According to r2SCAN, rhombohedral SnAl2MgO6 (space group No. 146) (remark: without LO-TO splitting) has a highest optical phonon frequency at Γ of 712 cm^-1.
According to SevenNet-0 (machine-learned potential), orthorhombic HfSc2Te4 (space group No. 65) has a volume per atom of 28.0 A^3/atom.
At the r2SCAN level, orthorhombic AlSc6N7 (space group No. 71) (biaxially strained by -1.6% in the (001) plane) shows a calculated smallest direct gap of 0.748 eV.
According to r2SCAN, BaB2PbO6 (space group R-3) has a volume per atom of 13.7 A^3/atom.